Computed values

crystal  space group  case  method  reaction energy for hydrolysis to H₂Se [eV per H₂O]
HfNb₃Se₂  Cm, No. 8  anion: Se  r²SCAN+rVV10  -0.74